Calculated properties

Crystal & Symmetry & Theory & Result \\
\hline
Sc3MoMn8 & P1, triclinic & r2SCAN & Sc 3d PDOS per atom integrated over occupied states 1.9; centre of gravity of the occupied Sc 3d states with respect to the Fermi energy -1.54 eV; Mo 4d PDOS per atom integrated over occupied states 5.6; centre of gravity of the occupied Mo 4d states with respect to the Fermi energy -1.54 eV; Mn 3d PDOS per atom integrated over occupied states 5.6; centre of gravity of the occupied Mn 3d states with respect to the Fermi energy -2.93 eV \\
Ba5SrTe6 & C2/m, monoclinic & r2SCAN+rVV10 & stiffness coefficient c44 27.8 GPa; stiffness coefficient c55 27.9 GPa; stiffness coefficient c66 20.1 GPa; stiffness coefficient c15 -11.0 GPa; stiffness coefficient c25 11.0 GPa; stiffness coefficient c35 0.0 GPa \\
Sr4Mg3Pd2 & C2/m & r2SCAN & average Bader volume of Sr 27.6 Å^3; average Bader volume of Mg 26.2 Å^3; average Bader volume of Pd 47.4 Å^3 \\
NaYb(CO3)F2 & Pnma, orthorhombic & r2SCAN & shortest C–O bond length 1.26 Å; shortest Yb–F bond length 2.19 Å; shortest Na–F bond length 2.32 Å \\